Computed values

[PW91] CrAlB₃ in Cm, #8, Ge_B defect (site 2 of 3), 1 in 18: D(E) averaged from about 0.4 eV below to about 0.4 eV above E_F = 0.262 states/eV per atom
[GGA-PBEsol] Sn₂Si₆C₇Ge in P3m1, #156, neutral Vac_Si defect (site 1 of 6), 48-atom cell: D(E) averaged from about 0.4 eV below to about 0.4 eV above E_F = 0.191 states/eV per atom